Calculated properties

PBEsol predicts that BaHfS3 (R-3c) has a calculated E_gap of 1.02 eV.